| Compound | Space group | Case | Theory | Remark | Result |
|---|---|---|---|---|---|
| Ir(111) (clean surface) | - | surface Ir atom (bonded to H and 9 Ir; level with the adsorbate-free surface's top heavy atom; one of 2 alike) beside the adsorbed product of the step NMe2* → MeN=CH2* + H* (earlier: NMe2 is adsorbed alone), areal coverage of 0.98 per square nanometer | RPBE ΔSCF on r²SCAN+rVV10 geometries | its lab check passed, but had no case like this; the product may have lower forms | EB(Ir 4f7/2) (EF = 0, calibrated to one experimental line) 60.28 eV; Ir 4f7/2 relative binding energy (substrate line set to zero) -0.53 eV |
| bare monoclinic HfO2(-111) | - | C atom (bonded to 2 F and C, and to O of the surface) of intact adsorbed hexafluorobutadiene, coverage 0.76 per nm² | r²SCAN ΔSCF on r²SCAN+rVV10 geometries | its lab check passed, but had no case like this; at best metastable, as a reacted form is lower | EB(C 1s) (adsorbate-free surface E_vac = 0, calibrated to one experimental line) 296.46 eV |
| otherwise hydrogen-terminated Ge(001) 2x1 surface | - | reaction SiHCl3(g) → SiHCl2* + Cl* (dissociative adsorption; SiHCl2 goes to the Ge atom and Cl to the Ga atom) at the two atoms of one dimer (bare Ge and bare Ga), cell cross-section 2.56 nm² parallel to the surface | r²SCAN+rVV10 | - | ΔE_ZPE of the intrinsic activation barrier (adsorbed state → TS) -0.03 eV; zero-point energy correction to the transition-state energy relative to the separated reactants -0.01 eV; zero-point vibrational contribution to ΔE_ads in the pre-reaction state 0.01 eV; ΔE_ZPE of the product state, referenced to the separated reactants -0.01 eV |
| rearranged form of α-cristobalite SiO2(101) with NH2, after adsorbing 0.6 HCl per nm² | - | removal of one surface atom as H2O(g), 1.63 nm² cell | rev-vdW-DF2//r²SCAN+rVV10 | not checked against measurements; an upper bound; the surface is metastable, as it has a lower form | removal energy at the easiest site found, with any ligands taken from the surface 4.18 eV |
| Sb-substituted 2H-WSe2 (P63/mmc, 2.08% of Se replaced, N_Sb = 6.7×10²⁰ cm⁻³) | - | non-SOC calculation, bulk layered phase, ordered array of charge-neutral dopants, undoped lattice constants from r2SCAN+rVV10 | HSE06 on r²SCAN+rVV10 geometries | not checked against measurements; the sampled k-points may miss some valleys | VBM position above EF in the charged, jellium-compensated undoped cell with the same hole count 0.310 eV |
| zinc-blende GaAs | #216 | H_i–S_As center, charge +1, spin 1/2, about C3v symmetry, nucleus: As with 4 Ga at 2.42 to 2.46 Å, 3.64 Å from the atom with the most spin, mean of 3 alike | HSE | this charge is never the stable one; the isotropic part lacks core polarization; in a test radical the isotropic part was over 25% off the all-electron value | ⁷⁵As isotropic hfcc 10.7 MHz; b(⁷⁵As) (anisotropic hf term, A∥ = a + 2b) 0.91 MHz |
| atomic N adsorbed on fluorinated hexagonal La2O3(0001), with 15.0 F per nm² | - | surface concentration 0.83E14 cm-2 | r²SCAN+rVV10 | one of several forms of this termination; the surface is metastable, as it has a lower form; a bond of the surface opens | Bader charge on the adsorbate (net, positive for electron loss) -0.57 e; shift in the local vacuum level above the surface upon adsorption -0.03 eV; adsorbate magnetic moment, Hirshfeld spin analysis, magnitude 0.54 μ_B |
| amorphous In-Zn oxide (In:Zn = 1:5) | - | In atom (bonded to 5 O; 2.94 Å from the defect) at interstitial H (charge -1; as a hydroxyl; nearest metals Zn at 2.4 Å, Zn at 2.5 Å, Zn at 2.7 Å, Zn at 2.8 Å and Zn at 2.8 Å) | LAK on r²SCAN geometries | such values missed their lab check, which had only other elements; a learned potential made the glass; it may ionize in a larger cell; metals trap two of the electrons, and in HSE06 such forms are almost never as stable as charge +1; the sign means little, as η is near 1 | ¹¹⁵In quadrupolar coupling constant C_Q -233 MHz |
| SiHCl3(ad) → SiHCl2(ad) + Cl(ad) on Ni-terminated δ-Ni2Si(100) (axis lengths b < a < c) with Ni precoverage 22.9 nm⁻² | - | 1.05 nm² of surface per periodic cell | rev-vdW-DF2 | this method missed its lab check on clean surfaces' barriers; an adsorbed state may be short-lived; it may split as it lands; the saddle is mainly another motion than the bond's breaking | activation energy (Ea) relative to the adsorbed reactant state 0.21 eV |
| amorphous In-Ga-Zn-O (In:Ga:Zn = 1:1:2) | - | In atom (bonded to 5 O and 1 H; to 6 O without the defect; 2.02 Å from the defect) at an O vacancy holding two H (charge +2; as one H on metal and a hydroxyl; the missing O was bonded to 2 In and 2 Zn; nearest metals Zn at 1.9 Å, In at 2.2 Å, In at 2.5 Å, Zn at 2.6 Å and Ga at 3.3 Å) | r²SCAN | not checked against measurements; a learned potential made the glass; without the cell's charged background, about 0.2 eV higher per unit of positive charge; with the core hole its sign may differ | initial-state indium 1s core-electron binding energy minus its mean value in the film without defects 0.61 eV; initial-state In 1s core-level shift (CLS) from the same atom's binding energy in the pristine structure 0.45 eV |
| a Ge vacancy near the interface of SiO2 on Si0.5Ge0.5(001) strained to Si | - | 6.2 Å into the Si0.5Ge0.5 from interface 2, at a site bonded to 2 Ge + 2 Si | HSE | one site in one model | integrated spin density in charge state -1 1 μ_B; closest Si···Ge approach across the vacancy at charge state -1 2.97 angstrom; maximum on-site spin moment from Hirshfeld partitioning, on Si, charge state -1 0.24 μ_B |
| amorphous In-Ga-Zn-O (In:Ga:Zn = 2:3:1) | - | Ga atom (bonded to 5 O; 3.45 Å from the defect) at an O vacancy holding one H (charge +1; as H on metal; the missing O was bonded to 2 In, 1 Ga and 1 Zn; nearest metals Ga at 2.1 Å, In at 2.2 Å, Zn at 2.3 Å, In at 2.9 Å and Ga at 3.5 Å) | r²SCAN | not checked against measurements; a learned potential made the glass; without the cell's charged background, about 0.2 eV higher per unit of positive charge; with the core hole its sign may differ | initial-state gallium 1s core-electron binding energy minus its mean value in the film without defects -0.48 eV; initial-state Ga 1s core-level shift (CLS) from the same atom's binding energy in the pristine structure 0.14 eV |